DFT results

crystal; functional; E − E_rocksalt [meV atom⁻¹]
B2 strontia; RPA@r2SCAN; 385.3
CsCl-type magnesia; PET-MAD-S 1.6 (machine-learned potential); 810.7